DFT results

compound, case, functional, remark, Fermi contact hyperfine constant of ⁷⁵As [MHz], ⁷⁵As dipolar hyperfine coupling A_dip (A∥ = A_iso + 2A_dip) [MHz]
zinc-blende GaAs, "Ga(As)–Ga(As) center, charge +1, spin 1/2, about Cs symmetry, nucleus: As with 4 Ga at 2.44 to 2.47 Å, 4.18 Å from the atom with the most spin, mean of 2 alike", r²SCAN on HSE06 geometries, the ground state is unsure; the isotropic part lacks core polarization; in a test radical the isotropic part was over 25% off the all-electron value, 29.3, 19.5